Simulation summary

1. orthorhombic Y2Ti3MnAl4C2 (Fmmm): r2SCAN+rVV10 (remark: not the ground state) energy of formation -0.44 eV per atom
2. tetragonal Au2CdSiTe4 (I-42m): r2SCAN energy of formation -0.15 eV per atom
3. orthorhombic Nb5Pd (Cmmm): PBEsol (remark: without LO-TO splitting) top optical phonon 241 cm⁻¹
4. monoclinic VMoNbS6 (Cm), -1% biaxial strain in the (001) plane: HSE06+D3(BJ) computed band gap 0.00 eV
5. Ba2AgO2F (R-3m): HSE06 computed band gap 4.08 eV
6. orthorhombic Zn2AlNO2 (Cmc2_1): PBEsol energy of formation -1.53 eV per atom
7. akimotoite (MgSiO3) (R-3), +0.75% uniaxial strain along [1-100]: rigid-ion Morse (force field) energy relative to the unstrained cell 0.308 meV/atom, uniaxial stress, positive in tension 1.296 GPa
8. hexagonal Mo3Co2Ni (P-6m2): PBEsol energy of formation 0.17 eV per atom